When InGe3N3 (P21/m) is calculated with DFT-r2SCAN, the volume is 15.4 Å³ per atom.

We ran DFT-r2SCAN on BaFeTe3 (P1) and found that its volume is 36.2 Å³ per atom.